{"formula": "reaction EtCpH* → (EtCp)* + H* on Al/Ir-terminated IrAl(110)", "case": "EtCpH: 1-ethylcyclopentadiene", "xc": "optB88-vdW//rev-vdW-DF2", "remark": "not checked against measurements", "ΔE_rxn (species adsorbed separately) [eV]": -0.03}
{"formula": "amorphous silicon nitride with excess silicon and 13 at.% incorporated H (SiN:H, simulated as Si52N56H16)", "case": "reaction Si-N + NH3 → Si-NH2 + H-N of one molecule with one Si-N bond, lowest identified by screening such bonds", "xc": "PBE0-D3(BJ) on r2SCAN+rVV10 geometries", "remark": "the same calculation in r2SCAN+rVV10 missed its lab check on reaction energies; the glass is a bond-switching model", "energy of reaction from the separated gas molecule and glass, negative when energetically favored [eV]": -1.00}
{"formula": "OH-terminated amorphous HfO2 (6.7 OH nm⁻²)", "case": "reaction O-H* + Hf(NMe2)4 → O-Hf(NMe2)3* + HNMe2 (Hf(NMe2)4 = tetrakis(dimethylamido)hafnium) at a full inhibitor layer of trichloro(propyl)silane (bound by Si(nPr)Cl3 + H* → SiC3H7Cl2* + HCl; 2.5 per nm²), less one molecule per cell,, cell footprint 1.19 nm²", "xc": "optB88-vdW//r2SCAN+rVV10", "remark": "not checked against measurements; a surface atom is drawn up, over an unknown barrier; one patch of a glass that a learned potential made", "adsorbed-product state energy with respect to the isolated reactants [eV]": -1.62, "reaction energy including product desorption, relative to the separated reactants [eV]": -0.74}
{"formula": "elementary step HCOOH* + F* → HCOO* + HF* on W(110)", "xc": "optB88-vdW//rev-vdW-DF2", "remark": "not checked against measurements", "ΔE_rxn (species adsorbed separately) [eV]": 0.58}
{"formula": "reaction MoO2Cl2* + SiH3* → MoO2Cl* + SiH3Cl* on Mo/Si-terminated tetragonal MoSi2(110)", "xc": "rev-vdW-DF2", "remark": "this method puts whole depositions too far uphill", "ΔE_rxn (species adsorbed separately) [eV]": 0.17}
{"formula": "clean (0001) facet of Ru", "case": "reaction Ru(dmbd)(CO)3 → Ru(dmbd)(CO)2* + CO* (Ru(dmbd)(CO)3 = tricarbonyl(2,3-dimethylbutadiene)ruthenium) at a full inhibitor layer of acetic acid (bound by AcOH → C2H3O2* + ½ H2; 7.6 per nm²), less one molecule per cell,, cell footprint 1.57 nm²", "xc": "r2SCAN+rVV10", "remark": "not checked against measurements; a spectator ligand has slipped on or left its metal; the inhibitors move aside, over an unknown barrier", "adsorbed-product state energy with respect to the isolated reactants [eV]": 0.70}
{"formula": "bond-breaking step that turns adsorbed SiHCl2 into adsorbed SiHCl plus chlorine adatom on Ni/Si-terminated NiSi(111)", "xc": "rev-vdW-DF2", "remark": "not checked against measurements", "ΔE_rxn (species adsorbed separately) [eV]": -0.56}
{"formula": "CH2CHC(O)CHCCHC* → CHCHC(O)CHCCHC* + H* on Ni(111)", "xc": "optB88-vdW//rev-vdW-DF2", "remark": "not checked against measurements", "ΔE_rxn (species adsorbed separately) [eV]": 0.17}
{"formula": "Si(100)-(2×1), with one H on each dimer atom", "case": "reaction Si-H* + CoCp2 → Si-Co(C5H5)* + CpH (ligand exchange on a hydrogen-ended surface), 1.18 nm² cell", "xc": "RPBE//r2SCAN+rVV10", "remark": "not checked against measurements; its electronic state is in doubt", "E_rxn (separated products vs. separated reactants) [eV]": 1.29, "product desorption energy [eV]": -0.10}
{"formula": "Ta(CH3)3Cl2(a) → Ta(CH3)2Cl2(a) + CH3(a) at the Si-terminated TaSi2(10-12) surface", "xc": "r2SCAN+rVV10//rev-vdW-DF2", "remark": "this method puts whole depositions too far uphill; the surface itself rearranges", "ΔE_rxn (species adsorbed separately) [eV]": -1.14}
{"formula": "reaction MoCp2* + H* → Mo(Cp)* + CpH* on Mo(110)", "xc": "rev-vdW-DF2", "remark": "this method puts whole depositions too far uphill", "ΔE_rxn (species adsorbed separately) [eV]": 0.58}
{"formula": "bond-breaking step that turns adsorbed CH3CH2CH2C into adsorbed CH3CH2CHC plus hydrogen adatom on Al/Ni-terminated NiAl(110)", "xc": "r2SCAN+rVV10//rev-vdW-DF2", "remark": "not checked against measurements", "ΔE_rxn (species adsorbed separately) [eV]": 0.01}
{"formula": "a-Si3N4 slab terminated by NH2 (4.3 nm⁻²) and NH (4.3 nm⁻²)", "case": "reaction N-H* + MoO2Cl2 → N-MoO2Cl* + HCl at a full inhibitor layer of 1,2,4-triazole (bound by triazole + NH2* → C2H2N3* + NH3; 3.4 per nm²), cell footprint 1.16 nm²", "xc": "r2SCAN+rVV10", "remark": "not checked against measurements; its edge-sharing tetrahedra may be unusually reactive; one patch of a glass that a learned potential made; other bonds change too; the slab has a lower form", "adsorbed-product state energy with respect to the isolated reactants [eV]": -0.20, "reaction energy including product desorption, relative to the separated reactants [eV]": 0.65}
{"formula": "elementary step CH3CH* + O* → CH2CH* + OH* on Ir(211)", "xc": "optB88-vdW//rev-vdW-DF2", "remark": "not checked against measurements", "ΔE_rxn (species adsorbed separately) [eV]": -0.22}
{"formula": "surface reaction MoF5* + SiH3* ⟶ MoF4* + SiH3F* on the Si-terminated Mo3Si(110) slab", "xc": "r2SCAN+rVV10//rev-vdW-DF2", "remark": "this method puts whole depositions too far uphill; a bond is so stretched that an adsorbate may be little more than its pieces", "ΔE_rxn (species adsorbed separately) [eV]": -0.91}
{"formula": "(101) surface of α-cristobalite SiO2 with 4.9 Q³ silanols per nm²", "case": "reaction O-SiH2(NEt2)* + OH → O-SiH(NEt2)* + H2O (hydrogen abstraction by a radical; following O-H* + SiH2(NEt2)2 → O-SiH2(NEt2)* + HNEt2; the grafted Si is bonded to one O of the surface), calculated in a cell of 1.63 square nanometers", "xc": "HSE06-D3(BJ)//r2SCAN+rVV10 with a ωB97M-V cluster correction", "remark": "not checked against measurements", "energy of reaction ΔE_r (reactants and products both separated) [eV]": -1.10, "reaction energy ΔE_r before product desorption, referenced to the separated reactants [eV]": -1.67, "gaseous product desorption energy [eV]": 0.57}
{"formula": "bare cubic TaN(100), distorted", "case": "reaction MoF6 → MoF5* + F*, cell footprint 1.54 nm²", "xc": "RPBE//r2SCAN+rVV10", "remark": "not checked against measurements; its electronic state is in doubt; the ideal slab's distortion is peculiar to this cell", "adsorbed-product state energy with respect to the isolated reactants [eV]": -5.65}
{"formula": "amorphous MoO3 with 4.1 OH per nm² (a model of molybdenum's native oxide)", "case": "reaction MoCp2H2 → MoH(C5H5)2* + H* (MoCp2H2 = bis(cyclopentadienyl)dihydridomolybdenum), 1.46 nm² cell", "xc": "HSE06-D3(BJ)//r2SCAN+rVV10", "remark": "not checked against measurements; one patch of a glass that a learned potential made", "adsorbed-product state energy with respect to the isolated reactants [eV]": -0.96}
{"formula": "hydroxylated m-ZrO2(-111) with 4.5 bridging OH/nm²", "case": "reaction O-H* + MoO2Cl2 → O-MoOCl2(OH)*, cell footprint 1.33 nm²", "xc": "HSE06-D3(BJ)//r2SCAN+rVV10", "remark": "not checked against measurements", "adsorbed-product state energy with respect to the isolated reactants [eV]": -2.82}
{"formula": "Si(001)-(2×1)-H surface with the in-plane lattice strained +1.5% from its unstrained value", "case": "reaction Sn (second layer) + Si (top layer) → Sn (top layer) + Si (second layer) (direct exchange between the top two layers; the two bonded atoms swap places directly, with no adatom or vacancy to help), cell cross-section 2.44 nm² parallel to the surface", "xc": "rev-vdW-DF2//r2SCAN+rVV10", "remark": "not checked against measurements", "reaction energy [eV]": 0.08}
{"formula": "glassy La2Si2O7", "case": "reaction La-O + H2O → La-OH + H-O of one molecule with one La-O bond, reaction at one typical 2.43 Å bond, where the attacked La has 8 O ligands and the departing O binds 1 Si and 2 La at 108° and 157° to that bond", "xc": "rev-vdW-DF2 on r2SCAN+rVV10 geometries", "remark": "the same calculation in r2SCAN+rVV10 missed its lab check on reaction energies; a learned potential made the glass; other bonds change too; the search is unsure in glasses with a metal", "energy of reaction from the separated gas molecule and glass, negative when energetically favored [eV]": -0.15}
{"formula": "the reaction SiCl3I* → SiCl2I* + Cl* on Si-terminated NbSi2(10-12)", "xc": "optB88-vdW//rev-vdW-DF2", "remark": "not checked against measurements", "ΔE_rxn (species adsorbed separately) [eV]": -1.31}
{"formula": "bond-breaking step that turns adsorbed CH3C(N)NH2 into adsorbed CH3C(N)NH plus hydrogen adatom on Al/Co-terminated CoAl(110)", "xc": "optB88-vdW//rev-vdW-DF2", "remark": "not checked against measurements", "ΔE_rxn (species adsorbed separately) [eV]": -0.31}
{"formula": "reaction RhCp(CO)2* + O* → RhCp(CO)* + CO2* on Rh(111)", "xc": "r2SCAN+rVV10//rev-vdW-DF2", "remark": "this method puts whole depositions too far uphill; the slab's lower magnetic state isn't used", "ΔE_rxn (species adsorbed separately) [eV]": 0.37}